Computed values

compound, space group, system, functional, result
MgHgS2, P-4m2, -, r2SCAN meta-GGA, largest longitudinal e 0.53 C/m²; largest longitudinal d 10.5 pC/N; largest shear d 19.4 pC/N; size of hydrostatic d 0.0 pC/N; largest longitudinal g 90.3 mV m/N; largest thickness coupling k2 2.7 %
θ-Al2O3, C2/m, O 1s core level, HSE06 hybrid DFT, binding energy from the valence band top 527.62 eV